Computed values

r2SCAN meta-GGA predicts that Ir3 Si2 Zr1 [C2/m, monoclinic] has an interband imaginary permittivity ε″ at 3 eV of 16 and an interband imaginary permittivity ε″ at 5 eV of 10.
r2SCAN meta-GGA predicts that Ge2 Ir1 Pt1 Y1 [P4/nmm, tetragonal] has an interband imaginary permittivity ε″ at 3 eV of 11 and an interband imaginary permittivity ε″ at 5 eV of 9.1.
r2SCAN meta-GGA gives ordered LaGe0.5Si1.5 [Fmmm, orthorhombic] an interband imaginary permittivity ε″ at 0.5 eV of 51, an interband imaginary permittivity ε″ at 0.75 eV of 42, an interband imaginary permittivity ε″ at 1 eV of 47, an interband imaginary permittivity ε″ at 1.25 eV of 38, an interband imaginary permittivity ε″ at 1.5 eV of 27 and an interband imaginary permittivity ε″ at 2 eV of 15.
r2SCAN meta-GGA gives Mo3 Ru1 [Pm-3n, cubic] an interband imaginary permittivity ε″ at 0.5 eV of 190, an interband imaginary permittivity ε″ at 0.75 eV of 123, an interband imaginary permittivity ε″ at 1 eV of 66, an interband imaginary permittivity ε″ at 1.25 eV of 51, an interband imaginary permittivity ε″ at 1.5 eV of 48 and an interband imaginary permittivity ε″ at 2 eV of 37.
r2SCAN meta-GGA gives Ga3 Ge2 Ru1 Sc1 Y2 [Amm2, orthorhombic] an interband imaginary permittivity ε″ at 3 eV of 23 and an interband imaginary permittivity ε″ at 5 eV of 10.
r2SCAN meta-GGA predicts that In1 Ir1 Zn1 [Pmmm, orthorhombic] has an interband imaginary permittivity ε″ at 3 eV of 4.8 and an interband imaginary permittivity ε″ at 5 eV of 10.
r2SCAN meta-GGA predicts that Ag5GaAl2 [Pbam] has an interband imaginary permittivity ε″ at 0.5 eV of 82, an interband imaginary permittivity ε″ at 0.75 eV of 53, an interband imaginary permittivity ε″ at 1 eV of 36, an interband imaginary permittivity ε″ at 1.25 eV of 27, an interband imaginary permittivity ε″ at 1.5 eV of 21 and an interband imaginary permittivity ε″ at 2 eV of 16.
r2SCAN meta-GGA predicts that Au3 In1 Y4 [P4/mmm, tetragonal] has an interband imaginary permittivity ε″ at 0.5 eV of 79, an interband imaginary permittivity ε″ at 0.75 eV of 37, an interband imaginary permittivity ε″ at 1 eV of 22, an interband imaginary permittivity ε″ at 1.25 eV of 14, an interband imaginary permittivity ε″ at 1.5 eV of 12 and an interband imaginary permittivity ε″ at 2 eV of 11.